{"formula": "rhombohedral NbKO₃", "xc": "PBE", "shear modulus (Hill average) [GPa]": 30.53, "Young's modulus (Hill average) [GPa]": 83.05, "elastic constant C11 [GPa]": 195.0, "elastic constant C12 [GPa]": 69.50, "elastic constant C13 [GPa]": 43.15}
{"formula": "ZnSiS₃", "case": "freestanding sheet", "xc": "rev-vdW-DF2", "density of states at the Fermi level [states/eV per atom]": 0.228}
{"formula": "α-Ge₃N₄", "case": "+1% (0001) biaxial strain", "xc": "PBEsol", "remark": "doubtful", "hole mass (harmonic mean over directions) [m_e]": 1.321}
{"formula": "Ru₄Mn₂MoZr", "sg": "R-3m, No. 166", "case": "-1.5% (0001) biaxial strain", "xc": "PET-OMat-S (machine-learned potential)", "volume [Å³ per atom]": 14.8}